{"formula": "parallel bilayer of SnSe2 on HfSe2 in AbC CaB stacking", "case": "stacking notation starts at the bottom, capitals mark anions, common in-plane lattice imposed on the layers", "xc": "r²SCAN+rVV10", "remark": "not checked against measurements", "bilayer energy minus that of the AbC AbC stacking sequence [meV per unit cell]": 79.40, "vertical separation between the closest atomic planes of neighboring layers [Å]": 3.784, "out-of-plane potential difference (top minus bottom, in vacuum) [mV]": 71.6}
{"formula": "pristine (0001) facet of α-phase Al2O3", "case": "C atom (bonded to 2 F and 2 C; one of 4 alike) of intact adsorbed octafluorocyclobutane, θ = 0.73 nm⁻²", "xc": "r²SCAN ΔSCF on r²SCAN+rVV10 geometries", "remark": "not checked against measurements; less sure, as electrons probably drifted into a level that the hole pulls down", "core-level C 1s binding-energy shift (relative to C bonded to 2 F and 2 C in gaseous C4F8) [eV]": -0.05, "final-state (screening) part of the C 1s shift (relative to C bonded to 2 F and 2 C in gaseous C4F8) [eV]": -0.76}
{"formula": "SiFN(CH3)2(ads) → SiN(CH3)2(ads) + F(ads) on Si-terminated NiSi2(111)", "xc": "rev-vdW-DF2", "remark": "not checked against measurements", "reaction energy at infinite separation of the adsorbed species [eV]": -0.15}
{"formula": "short-circuited SrRuO3/BaTiO3/SrRuO3 (001) capacitor with a tetragonal P4mm film and RuO2-terminated electrodes", "case": "17 cation planes thick, ending in BaO, cubic perovskite SrRuO3 strained to fit the film, abrupt single-domain model, with Pb in place of all the outermost cations at its top interface, polarized toward the top interface, planes counted from the interface that the polarization points away from", "xc": "r²SCAN+rVV10", "remark": "not checked against measurements", "average cation Bader charge in cation layer 13 [e]": 1.56, "average cation Bader charge in cation layer 14 [e]": 2.30, "average cation Bader charge in cation layer 15 [e]": 1.56, "average cation Bader charge in cation layer 16 [e]": 2.30, "average cation Bader charge in cation layer 17 [e]": 1.45}
{"formula": "dissociative electron attachment to gas-phase SiH3I yielding I⁻ and SiH3", "xc": "CCSD(T)//ωB97X-D3(BJ)", "remark": "not checked against measurements", "thermochemical threshold Eth(0 K) [eV]": 0.13}
{"formula": "amorphous In-Ga-Zn-O (In:Ga:Zn = 5:1:3)", "case": "In atom (bonded to 5 O; 2.89 Å from the defect) at interstitial H (charge +1; as a hydroxyl; nearest metals Zn at 2.4 Å, In at 2.7 Å, In at 2.9 Å, In at 2.9 Å and In at 2.9 Å)", "xc": "DFT (r2SCAN)", "remark": "not checked against measurements; a learned potential made the glass; includes a lasting rearrangement of the glass; without the cell's charged background, about 0.2 eV higher per unit of positive charge; with the core hole its sign may differ", "initial-state In 1s core-level shift (CLS) from the mean In binding energy in the defect-free film [eV]": -0.25, "initial-state ΔBE(In 1s) vs. the same atom without the defect [eV]": -0.14}
{"formula": "a free-standing (110) film of 8 cation layers cut from polar orthorhombic (Pca21) Hf0.5Zr0.5O2", "case": "polar axis c, Hf and Zr in alternate planes, at -3% biaxial strain, bare", "xc": "HSE06 on r²SCAN+rVV10 geometries", "remark": "not checked against measurements; it may have no barrier to the lower form; only metastable; the k-mesh can miss a band edge", "mean IE of the two faces [eV]": 6.16, "Eea averaged over the two sides [eV]": 1.31, "theoretical E_gap (counting any surface states) [eV]": 4.85}
{"formula": "amorphous HfO2 with 6.7 OH/nm²", "case": "reaction [C6H6N]* + MoCl5 → Cl* + [C6H6N]MoCl4 at a full inhibitor layer of aniline (bound by aniline + OH* → C6H6N* + H2O; 4.2 per nm²), A = 1.19 nm², P = 10 Pa", "xc": "transition-state theory on optB88-vdW//r²SCAN+rVV10", "remark": "not checked against measurements; from a constrained structure, not a true saddle; one patch of a glass that a learned potential made; the adsorbed precursor is ionized, so this holds only at about one per cell; with estimated vibrations", "activation energy for reaction out of the adsorbed state from the Arrhenius equation at 400 °C [eV]": 1.17, "decadic logarithm of the rate coefficient in s⁻¹ for reaction out of the adsorbed state at 400 °C": 2.2}
{"formula": "(100) face of β-ZrF4", "case": "reaction ZrBr* + F* + HBr(g) → ZrBr2* + HF(g) at a top Zr atom (originally bonded to 6 F), 1.54 nm^2 surface supercell", "xc": "r²SCAN+rVV10", "remark": "not checked against measurements; a state may be metastable", "ligand-uptake reaction energy [eV]": 0.35}
{"formula": "Si-site Sn in free-standing WSi2N4 single layer", "xc": "hybrid DFT (HSE06)", "remark": "an unsure charge correction; such values missed their lab check", "double acceptor level (-1/-2) above Ev [eV]": 1.66, "double acceptor level (-1/-2) below Ec [eV]": 0.97, "(-1/-2) charge transition level relative to the vacuum level [eV]": -3.82}
{"formula": "the aqueous cleavage of the Si-N bond of Si(NH2)3-NHSiH3 (a cluster model of silicon nitride) by HF with H3O⁺", "case": "3 further explicit waters, etchant at 1 mol/L, its parts already together, associative path", "xc": "PBE0-D3(BJ)/SMD//B3LYP-D4", "remark": "this method missed its lab check; the change with temperature is unreliable; probably overstates the barrier, as another protonated group would leave first; another path, with a much lower barrier, may be taken instead; ωB97M-V's Si-N barriers are far below those from measured etch rates", "common logarithm of the transition-state theory (TST) rate per bond per second with 1 molar pre-associated etchant at 80 °C": 4.5}
{"formula": "an O vacancy holding one H in amorphous In-Ga-Zn oxide (In:Ga:Zn = 3:1:1)", "case": "mean over 4 sites with 2 In + 2 Zn around the site, Fermi level at the conduction band minimum, against ½O2 and ½H2", "xc": "hybrid DFT (HSE06)", "remark": "a learned potential made the glass; not checked against measurements; some of its traps are shallow in r2SCAN, and may ionise in a larger cell", "charged-state formation energy (q = -1) [eV]": 4.57}